With r2SCAN on r2SCAN+rVV10 geometries, we obtain for a surface Al atom (bonded to 3 O, and to O of the adsorbate; 0.3 Å above the adsorbate-free surface's top heavy atom) beside intact adsorbed EtOH on bare (0001) surface of α-Al2O3 (adsorption density 0.73 nm⁻²) a ground-state partial charge on Al from Bader analysis of 2.48 e and a Bader charge on Al in the core-hole state, including the charge of the hole of 2.97 e.